According to PBEsol+DMFT, a (100)-oriented W4Mn surface (I4/m, tetragonal) (10.3 Å thick layer) has a largest screened d-shell local moment in the paramagnetic phase of 2.938 Bohr magnetons and a largest instantaneous d-electron local moment of 3.293 Bohr magnetons. According to PBEsol+DMFT, Sr3HfV2O9 (P-3m1, trigonal) has a largest screened d-shell local moment in the paramagnetic phase of 0.601 Bohr magnetons and a largest instantaneous d-electron local moment of 1.577 Bohr magnetons. According to PBEsol+D3, a (11-20)-oriented ordered Mg0.4Cd0.6S0.6Se0.4 surface (R3m, rhombohedral) (6.2 Å thick layer) (remark: doubtful: it includes the strain energy of another functional's geometry) has a surface energy σ of 0.69 J m-2. According to GGA-PBEsol, a (110)-oriented Hf4CuZn surface (P4/mmm, tetragonal) (4.5 Å thick layer) has a surface energy σ of 1.98 J m-2. At the optPBE-vdW level, a neutral W-site vacancy (4-fold site) in YAgW2O8 (C2/m, monoclinic) (24-atom supercell) shows a total spin magnetic moment of the cell of 2 Bohr magnetons and a largest atomic spin magnetic moment of 0.952 Bohr magnetons. At the SCAN+rVV10 level, a (110)-oriented germanium oxide surface (C2/m, monoclinic) (11.3 Å thick layer) shows an ionization energy of 7.50 eV. According to BLYP, a (11-20)-oriented SrFeO6I surface (P312, trigonal) (10.4 Å thick layer) (remark: not the ground state) has a magnetization M of 0.44 μ_B/atom. According to PET-OMat-S+D3(BJ) (machine-learned potential), AuAlS2 (R-3m) has a K_0 of 88 GPa. According to DD-PBE0, a neutral Ga-site vacancy in TiGaF5 (C2/c, monoclinic) (28-atom supercell) has a computed energy gap between occupied and unoccupied states of 3.420 eV, a total spin magnetic moment of the cell of 1 Bohr magnetons and a largest atomic spin magnetic moment of 0.235 Bohr magnetons. According to LDA, a (010)-oriented Ca6Pd5Ag surface (Cmmm, orthorhombic) (7.4 Å thick layer) has a WF of 2.75 eV. According to BEEF-vdW, Au substituting for Cu in Bi2CuO4 (I4/mmm) (1 in 5) (remark: doubtful: it includes the strain energy of another functional's geometry) has a substitutional energy of 1.00 eV. At the r²SCAN level, LiSbS (P21/m, monoclinic) shows a unit cell dimension a of 4.482 angstrom, a cell length b of 4.400 angstrom and a c of 7.148 angstrom. At the GGA-PBEsol level, vanadium replacing Ta in L12 TaRh3 (site fraction 1/8) shows an electronic density of states near the Fermi level (within about 0.4 eV) of 0.618 states/eV per atom. At the r2SCAN+rVV10 level, PdTeO3 (P21/m, monoclinic) shows a unit cell dimension a of 3.884 angstrom, a cell length b of 6.247 angstrom and a c of 6.396 angstrom. At the r²SCAN level, a neutral Ge-on-Ir antisite in TiMnIrGe (F-43m) (32-atom cell) shows a mean outward NN displacement Δr around the defect of 0.014 angstrom and a largest host-atom relaxation distance of 0.053 angstrom. According to PET-OMAD-S (machine-learned potential), Nb replacing Ti in ordered Hf0.6Ti0.4C (C2/m, monoclinic) (site fraction 1/6) has a substitutional energy of -0.03 eV.